First-principles data

Calculations on monoclinic nickel vanadium oxide NiV2O6 (space group No. 15) (at 600 K) with r2SCAN+U yield a cubic forces at classical thermal displacements percent of harmonic of 22, a four phonon percent of heat carrying phonons scattering of 38 and a tunnelling percent of conductivity of 37.